DFT results

Ru(10-10) slab, initially bare, with F surface coverage of 2.2 atoms per square nanometre, 0.92 nm² slab cell / r2SCAN+rVV10 (remark: from a provisional projection; not fully relaxed; r2SCAN+rVV10's magnetism here may be an artefact) / mean ICOHP of the intact back bonds to Ru before the modification (surface Ru bonded to 1 F of the added atoms) -1.64 eV / mean ICOHP of the intact back bonds to Ru after the modification (surface Ru bonded to 1 F of the added atoms) -1.53 eV